Simulation summary

When perovskite-phase SrZrO3 with 1 indium substituted for zirconium and 1 hydrogen interstitial for every 8 formula units (lowest-energy config. found, stress σ = 0, s.g. P1) is calculated with DFT-PBEsol (remark: not checked against measurements), the calculated band gap is 3.56 eV. When layered hexagonal (held flat) ZnO with Na on 4.17% of the cation sites and Al on 4.17% of the cation sites (stress-free, one quasi-random Zn44Na2Al2O48 cell) is calculated with HSE06 on r²SCAN+rVV10 geometries (remark: this method missed its lab check), the calculated band gap (counting any defect levels) is 2.67 eV. We ran HSE06 on r²SCAN+rVV10 geometries on Hf0.5Zr0.5O2 + 6.25 at.% Ca (cation basis), orthorhombic Pbca, antipolar, with 3.12% of O sites empty to balance the dopant charge (in-plane cell vectors of the polar phase's (001) plane scaled by 0% biaxial strain, own orientation of lowest energy, one special quasi-random Hf15Zr15Ca2O62 cell) (remark: not checked against measurements) and found that its calculated band gap (counting any defect levels) is 5.27 eV. We ran r²SCAN+rVV10 on tetragonal (P42/nmc) Hf0.5Zr0.5O2 with Y on 6.25% of the cation sites and H on 3.12% of the anion sites (stress-free, one quasi-random Hf15Zr15Y2O62H2 cell) (remark: not checked against measurements) and found that its calculated band gap (counting any defect levels) is 4.52 eV. When ZnO, layered hexagonal, buckling suppressed by constraint, cation-site dopants Na (4.17%) and B (4.17%) (no applied stress, one SQS realization with cell contents Zn44Na2B2O48) is calculated with HSE06 on r²SCAN+rVV10 geometries (remark: this method missed its lab check), the calculated band gap (counting any defect levels) is 2.65 eV. We ran DFT-PBEsol on BaZrO3 perovskite with 2 Ga on Zr sites and 1 oxygen vacancy per 8 f.u. (most stable configuration found, relaxed to zero stress, Amm2 symmetry) (remark: not checked against measurements) and found that its calculated band gap is 2.84 eV. When strontium-doped tetragonal HfO2 (P42/nmc), 3.12% of cation sites, with O vacancies on 1.56% (compensating) plus 3.12% (uncompensated) of O sites (no applied stress, one SQS realization with cell contents Hf31SrO61) is calculated with HSE06 on r²SCAN+rVV10 geometries (remark: not checked against measurements; the tetragonal cell is distorted, and is tetragonal only on average), the calculated band gap (counting any defect levels) is 1.79 eV. When Na-doped wurtzite ZnO with 8.33% cation substitution and compensating O vacancies on 4.17% of O sites (no applied stress, one SQS realization with cell contents Zn44Na4O46) is calculated with hybrid DFT (HSE06) (remark: this method missed its lab check), the calculated band gap (counting any defect levels) is 2.27 eV.